Calculations on Zn3STe2 (space group Cm) (+1.5% biaxial strain in the (010) plane) with PET-OMat-S (machine-learned potential) yield a volume of 27 Å³/atom. With DFT (PBE), we obtain for orthorhombic La9Mn8Fe2As10 (space group Immm) a volume of 21 Å³/atom.